Pt2Ni3 [C2/m, monoclinic]
functional: PBEsol
shortest distance between two atoms: 2.530 Å

Ga2AlP3(11-20) [P3m1, trigonal], 3.9 Å film
functional: LDA
ionization potential: 5.84 eV

HfPdAl [F-43m, cubic]
functional: SevenNet-l3i5 (machine-learned potential)
volume: 19.5 Å³ per atom

GeSe2(010) [Fdd2, orthorhombic], 15.5 Å film
functional: LDA
electron affinity: 4.62 eV